Q: What does PET-OMAD-S (machine-learned potential) give for cubic V3Si?
A: The ΔHf is -0.52 eV per atom.
In the lab, V3Si (Pm-3n) shows a formation enthalpy of -36.9 kcal/mol, or -0.4 eV/atom (298 K).

Task: estimate the PET-OMAD-S (machine-learned potential) result for CuAl2Ru2 (P4/m) (1 + 1 superlattice).
Answer: volume per atom 13.0 Å^3/atom

Task: estimate the v2-sregTM result for Ni4BC (P-3m1, no. 164) (periodic 2/2 multilayer).
Answer: density of states N(E) averaged over approximately EF ± 0.4 eV 0.466 states/eV per atom

Q: What does LAK give for Cu3Ni3Sn2 (P-6m2, no. 187) (periodic 1/1 multilayer)?
A: The density of states N(E) averaged over approximately EF ± 0.4 eV is 0.514 states/eV per atom.

Q: What does GGA-PBEsol give for Sr3MgSe4 (P4/mmm)?
A: The hole eff. mass (directional harmonic avg.) is 0.405 m_0, the G_Hill is 29.89 GPa, the Young's modulus (Voigt–Reuss–Hill average) is 74.15 GPa, the C11 is 84.11 GPa, the C12 is 39.04 GPa and the C13 is 18.12 GPa.

Q: What does optB86b-vdW give for TlInSn2Bi2 (Pm) (1 + 1 superlattice) (remark: doubtful)?
A: The density of states N(E) averaged over approximately EF ± 0.4 eV is 0.477 states/eV per atom.

Q: What does r²SCAN give for LaRh2Si2N (I4/mmm, no. 139)?
A: The density of states N(E) averaged over approximately EF ± 0.4 eV is 0.367 states/eV per atom.

Q: What does r²SCAN give for SrSb2 (P21/m, no. 11)?
A: The volume per atom is 32.6 Å^3/atom.